Ge3≡Ge• dangling bond near the HfO2/Ge(001) interface, 0.7 Å into the Ge from interface 2, the lower (001) face of Ge against HfO2, total charge 0, reaction: Ge-H + H′2 → Ge-H′ + HH′ / RPBE (remark: one path at one site in one model; an end point may not be fully relaxed; not checked against measurements) / E_final − [E(isolated neutral passivated site) + E(H2, gas)] 0.34 eV